Crystal & Case & Theory & Remark & Hf 4f7/2 core-electron binding energy (CEBE) from the adsorbate-free substrate's vacuum level on a scale anchored to one measured line [eV] \\
\hline
bare monoclinic HfO2(-111) & surface Hf atom (bonded to 6 O, and to F of the adsorbate; 1.1 Å below the adsorbate-free surface's top heavy atom) beside intact adsorbed CF4, coverage 0.76 per nm² & HSE06 ΔSCF on r2SCAN+rVV10 geometries & its lab check passed, but had no case like this; its calibration, in a metal, may not carry over; less sure for a transition metal in a compound & 21.87 \\